Computed values

r2SCAN+rVV10 run on SnBa2S4 (P2_1/c) finished: average vibrational frequency of the barium atoms = 80 cm⁻¹, average vibrational frequency of the tin atoms = 152 cm⁻¹, average vibrational frequency of the sulfur atoms = 209 cm⁻¹
r2SCAN meta-GGA run on Tm6UO12 (R-3) finished: average vibrational frequency of the thulium atoms = 142 cm⁻¹, average vibrational frequency of the uranium atoms = 176 cm⁻¹, average vibrational frequency of the oxygen atoms = 419 cm⁻¹
r2SCAN+rVV10 run on Sn2Cd2Sb3As (C2) finished: phonon band center = 121 cm⁻¹, Debye temperature θD from the average phonon frequency = 231 K, largest phonon band gap = 10 cm⁻¹, ZPE = 22.4 meV/atom, specific heat at constant volume at 298 K = 0.213 J/g·K
r2SCAN meta-GGA run on MgCdS2 (R3m) finished: average vibrational frequency of the magnesium atoms = 253 cm⁻¹, average vibrational frequency of the cadmium atoms = 100 cm⁻¹, average vibrational frequency of the sulfur atoms = 243 cm⁻¹
r2SCAN meta-GGA run on Ca5N2Se2 (C2/m) finished: average vibrational frequency of the calcium atoms = 190 cm⁻¹, average vibrational frequency of the nitrogen atoms = 343 cm⁻¹, average vibrational frequency of the selenium atoms = 133 cm⁻¹
r2SCAN meta-GGA run on La6PtO12 (R-3) finished: phonon band center = 276 cm⁻¹, Debye temperature θD from the average phonon frequency = 529 K, largest phonon band gap = 23 cm⁻¹, ZPE = 51.3 meV/atom, specific heat at constant volume at 298 K = 0.327 J/g·K
r2SCAN+rVV10 run on HfPbS3 (Pnma) finished: average vibrational frequency of the lead atoms = 61 cm⁻¹, average vibrational frequency of the hafnium atoms = 109 cm⁻¹, average vibrational frequency of the sulfur atoms = 242 cm⁻¹
r2SCAN+rVV10 run on Au2BaSiSe4 (I222) finished: average vibrational frequency of the barium atoms = 67 cm⁻¹, average vibrational frequency of the gold atoms = 73 cm⁻¹, average vibrational frequency of the silicon atoms = 358 cm⁻¹, average vibrational frequency of the selenium atoms = 149 cm⁻¹
r2SCAN meta-GGA run on Ga5As3S3 (Pmm2) finished: average vibrational frequency of the gallium atoms = 178 cm⁻¹, average vibrational frequency of the arsenic atoms = 193 cm⁻¹, average vibrational frequency of the sulfur atoms = 244 cm⁻¹
r2SCAN meta-GGA run on HgCu2GeTe2S2 (Fmm2) finished: average vibrational frequency of the copper atoms = 112 cm⁻¹, average vibrational frequency of the mercury atoms = 54 cm⁻¹, average vibrational frequency of the germanium atoms = 184 cm⁻¹, average vibrational frequency of the tellurium atoms = 120 cm⁻¹, average vibrational frequency of the sulfur atoms = 233 cm⁻¹
r2SCAN meta-GGA run on BaSr2Y6O12 (P-6) finished: average vibrational frequency of the barium atoms = 86 cm⁻¹, average vibrational frequency of the strontium atoms = 149 cm⁻¹, average vibrational frequency of the yttrium atoms = 194 cm⁻¹, average vibrational frequency of the oxygen atoms = 366 cm⁻¹
r2SCAN+rVV10 run on potassium diselenide (P-62m) finished: average vibrational frequency of the potassium atoms = 116 cm⁻¹, average vibrational frequency of the selenium atoms = 108 cm⁻¹
r2SCAN meta-GGA run on WScN3 (P2_1/m) finished: average vibrational frequency of the scandium atoms = 253 cm⁻¹, average vibrational frequency of the tungsten atoms = 195 cm⁻¹, average vibrational frequency of the nitrogen atoms = 541 cm⁻¹
r2SCAN+rVV10 run on ordered Cd0.5Zn0.5Se (P-4m2) finished: average vibrational frequency of the cadmium atoms = 103 cm⁻¹, average vibrational frequency of the zinc atoms = 141 cm⁻¹, average vibrational frequency of the selenium atoms = 155 cm⁻¹
r2SCAN meta-GGA run on weberite-type TaSm3O7 (C222_1) finished: average vibrational frequency of the samarium atoms = 139 cm⁻¹, average vibrational frequency of the tantalum atoms = 177 cm⁻¹, average vibrational frequency of the oxygen atoms = 415 cm⁻¹
r2SCAN meta-GGA run on BeLiKF4 (P6_3) finished: average vibrational frequency of the potassium atoms = 114 cm⁻¹, average vibrational frequency of the lithium atoms = 470 cm⁻¹, average vibrational frequency of the beryllium atoms = 729 cm⁻¹, average vibrational frequency of the fluorine atoms = 284 cm⁻¹